DFT results

Fe9Al8In4 [P1, no. 1] by PBEsol -> lattice constant a 6.319 Å, lattice constant b 6.488 Å, lattice constant c 7.937 Å, density 6.519 g/cm³, mean distance to the nearest neighbour 2.471 Å, shortest distance from In to its first shell of neighbours 2.545 Å